Calculated properties

amorphous GaZnO_x (Ga/Zn = 1/1), Ga atom (bonded to 4 O and 1 H; to 5 O without the defect; 2.06 Å from the defect) at an O vacancy holding one H (charge +1; as H on metal; the missing O was bonded to 1 Ga and 3 Zn; nearest metals Zn at 1.7 Å, Zn at 2.0 Å, Ga at 2.1 Å, Zn at 2.9 Å and Ga at 3.4 Å) | r2SCAN (remark: not checked against measurements; a learned potential made the glass; without the cell's charged background, about 0.2 eV higher per unit of positive charge; with the core hole its sign may differ) | Ga 1s BE shift (initial state only) vs. mean Ga BE of the defect-free film 0.14 eV | Ga 1s binding energy shift in the initial-state approximation, relative to the same atom without the defect 0.60 eV
amorphous InGaO_x (In/Ga = 1/5), Ga atom (bonded to 4 O; 3.03 Å from the defect) at interstitial H (charge -1; as H on metal; nearest metals Ga at 1.6 Å, In at 2.3 Å, Ga at 3.0 Å, In at 3.1 Å and Ga at 3.2 Å) | r2SCAN (remark: not checked against measurements; a learned potential made the glass; usually not the lowest form at this charge; without the cell's charged background, about 0.2 eV higher per unit of positive charge; with the core hole its sign may differ) | Ga 1s BE shift (initial state only) vs. mean Ga BE of the defect-free film 0.17 eV | Ga 1s binding energy shift in the initial-state approximation, relative to the same atom without the defect -0.15 eV
amorphous Ga-Zn oxide (Ga:Zn = 5:1), Ga atom (neighbours O at 1.81, 1.83 and 1.85 Å; H at 1.67 Å; nearest metal Ga at 2.83 Å; 1.67 Å from the defect) at an O vacancy holding two H (charge +2; as one H on metal and a hydroxyl; the missing O was bonded to 3 Ga; nearest metals Ga at 1.8 Å, Ga at 1.8 Å, Ga at 2.5 Å, Ga at 3.3 Å and Ga at 3.4 Å) | r2SCAN (remark: not checked against measurements; a learned potential made the glass; without the cell's charged background, about 0.2 eV higher per unit of positive charge; with the core hole its sign may differ) | Ga 1s BE shift (initial state only) vs. mean Ga BE of the defect-free film 0.94 eV | Ga 1s binding energy shift in the initial-state approximation, relative to the same atom without the defect 0.86 eV
amorphous InGaO_x (In/Ga = 1/2), Ga atom (bonded to 5 O; to 4 O without the defect; 2.63 Å from the defect) at an O vacancy (charge +2; the missing O was bonded to 3 Ga; nearest metals Ga at 1.9 Å, Ga at 2.2 Å, Ga at 2.6 Å, In at 2.8 Å and Ga at 3.1 Å) | r2SCAN (remark: not checked against measurements; a learned potential made the glass; includes a lasting rearrangement of the glass; without the cell's charged background, about 0.2 eV higher per unit of positive charge; with the core hole its sign may differ) | Ga 1s BE shift (initial state only) vs. mean Ga BE of the defect-free film 0.31 eV | Ga 1s binding energy shift in the initial-state approximation, relative to the same atom without the defect 0.26 eV